## NbRuCoAl(110) in No. 99, 6.5 Å film
DFT-PBE results
remark: doubtful
density of states within about 0.2 eV of the Fermi level: 0.539 states/eV per atom

## CdHgSeTe in R3m
DFT-HSE06 results
computed band gap: 0.17 eV